According to r²SCAN+rVV10, the (100) surface plane of rock-salt ScS [Fm-3m] has an E_surf of 0.8 J/m^2.

According to DFT-r2SCAN, the (331) surface plane of ZrRhAs [F-43m] (remark: may be polar) has an E_surf of 2.0 J/m^2.

According to DFT-r2SCAN, the (111) surface plane of filled β-Mn-type Mo3Re2C has an E_surf of 3.1 J/m^2.

According to DFT-r2SCAN, the (22-1) surface plane of ordered CuIn0.875Ga0.125SeS [C2] has an E_surf of 0.5 J/m^2.

According to DFT-r2SCAN, the (10-14) surface of Th2SbP [R-3m] has an E_surf of 0.8 J/m^2.

At the DFT-r2SCAN level, the (10-10) surface plane of V5CAs3 [P6_3/mcm] shows an E_surf of 1.4 J/m^2.

According to DFT-r2SCAN, the (113) surface plane of FePd6Au [P4/mmm] has an E_surf of 1.6 J/m^2.

At the DFT-r2SCAN level, the (131) surface plane of GdFeNi4 [Cmmm] shows an E_surf of 2.0 J/m^2.

At the DFT-r2SCAN level, the (010) surface plane of orthorhombic IrSi shows an E_surf of 2.0 J/m^2.

According to r²SCAN+rVV10, the (010) surface plane of KGe2N3 [Cmc2_1] has an E_surf of 1.3 J/m^2.

According to r²SCAN+rVV10, the (0001) surface of As2Te2S [R-3m] has an E_surf of 0.2 J/m^2.

At the DFT-r2SCAN level, the (010) surface plane of Ba4Dy2Cu6NiO15 [Cmmm] shows an E_surf of 0.8 J/m^2.

At the r²SCAN+rVV10 level, the (011) surface plane of Sn2P2Se6 [Pc] shows an E_surf of 0.3 J/m^2.

At the r²SCAN+rVV10 level, the (001) surface plane of ordered Cd0.25Zn0.75Te [I-42m] shows an E_surf of 0.5 J/m^2.

At the r²SCAN+rVV10 level, the (103) surface plane of AgCu2SbTe4 [I-42m] shows an E_surf of 0.5 J/m^2.

At the DFT-r2SCAN level, the (111) surface plane of MnFe4SiB2 [I4/mcm] shows an E_surf of 2.5 J/m^2.